Calculated properties

Formula  Symmetry  Theory  Remark  Energy relative to the I-42d structure [meV/atom]
AgInTe2  P-4m2  PET-OMAD-S (machine-learned potential)  -  4.59
CuInTe2  Pmn2_1  HSE06  doubtful: it includes the strain energy of another functional's geometry  56.69
CuInS2  P3m1  WC  -  80.57
Se2Si  I4/mcm  RPA@r²SCAN  -  18.04
BeS2Zn  P-4m2  LDA  doubtful: it includes the strain energy of another functional's geometry  18.98
AgAlSe2  P3m1  LDA (VWN)  doubtful: it includes the strain energy of another functional's geometry  48.23
CuInSe2  P3m1  LDA  -  63.26
AgGaSe2  P-4m2  PBEsol  -  32.76
GeS2  P4_2/nmc  LDA  -  20.24
CuAu-ordered AlCuSe2  -  rev-vdW-DF2  doubtful: it includes the strain energy of another functional's geometry  89.17